Calculated properties

Crystal, Symmetry, System, Method, Result
Al3Sc, Pm-3m, "L12 structure, under a constant hydrostatic pressure of 8 GPa, in tension along [111], other stresses relaxed, stress and strain counted from the hydrostatic state", r2SCAN meta-GGA, volume change (at 1% tensile strain) 0.7 %; volume change (at 2.5% tensile strain) 1.7 %; volume change (at 5% tensile strain) 3.5 %; volume change (at 7.5% tensile strain) 5.4 %; volume change (at 10% tensile strain) 7.3 %; volume change (at 12.5% tensile strain) 9.4 %
tungsten, Im-3m, "ordered substitutional alloy with Si occupying 1/16 of the W sites, neutral W15Si cell of symmetry Pm-3m, in tension along [100], other stresses relaxed", r2SCAN meta-GGA, volume change (at 14% tensile strain) 4.2 %; volume change (at 15% tensile strain) 4.3 %; volume change (at 16.2% tensile strain) 4.3 %; volume change (at 17.5% tensile strain) 4.3 %